compound & system & method & remark & result \\
\hline
In on Hf's site near the interface of amorphous HfO2 on amorphous InGa3Zn2O8 & 0.4 Å into the amorphous HfO2 from interface 1, at a site bonded to 6 O & TASK & one site in one model; one charge is only metastable; the same calculation in HSE06 missed its lab check & E(0/-1) − E$_{V}$, with E$_{V}$ of amorphous InGa$_{3}$Zn$_{2}$O$_{8}$ 0.40 eV \\
N substituting for O near the a-Al$_{2}$O$_{3}$/a-InGa$_{3}$Zn$_{2}$O$_{8}$ interface & 6.3 Å into the amorphous InGa3Zn2O8 from interface 1, at a site bonded to 1 Ga + 2 In + 1 Zn & HISS & one site in one model; the glass itself may hold the carrier; includes a wider rearrangement of the stack; not converged with the cell's size; an unsure charge correction; the same calculation in HSE06 missed its lab check & E(+3/-1) − E$_{V}$, with E$_{V}$ of amorphous InGa$_{3}$Zn$_{2}$O$_{8}$ 2.96 eV \\